Computed values

[DFT (PBEsol)] [1-210] symmetric tilt grain boundary with (20-25) boundary plane in hcp Hf (remark: not checked against measurements; a lower structure may exist): ideal work of separation = 3.52 J/m^2